c-In2O3, defect pair of substitutional Ga on the In site and substitutional Ga on the In site, charge +1, spin 1/2, on the In site with 6 O at a mean 2.18 Å and the In site with 6 O at a mean 2.19 Å, about C1 symmetry, nucleus: In with 6 O at 2.12 to 2.31 Å, 2.31 Å from the atom with the most spin | r2SCAN on HSE06 geometries | quadrupole coupling eQVzz/h of ¹¹⁵In 156 MHz | net spin on the atom (in its Voronoi cell) -0.005 electrons